ΔSCF r²SCAN with transition dipole from the orbitals gives OV⁰ in 3C-SiC with cap Ge+Ge and back C at (−2, −2, −2)% strain a radiative lifetime of 22.9 ns.

ΔSCF r²SCAN with transition dipole from the orbitals predicts that the negative NV centre in a diamond crystal under (−0.3, −0.3, +1) percent strain has a radiative lifetime of 17.4 ns.